Calculated properties

Crystal  Space group  System  Method  Result
CdI2-type magnesium iodide  No. 164  -  HSE06  calculated least direct gap 4.74 eV; calculated band gap with spin-orbit coupling 4.09 eV
V3Zn2N  P4132  (210) surface  r²SCAN  work function 4.05 eV